First-principles data

According to B3LYP-D4/C-PCM, the second intermediate in the aqueous cleavage of the Si-O bond of Si(OSiH3)2(OH)-OSiH3 (a cluster model of SiO2) by water (3 further explicit waters, in pure water, associative path; at this point: adduct) has a Si–O distance to the leaving group of 1.814 Å.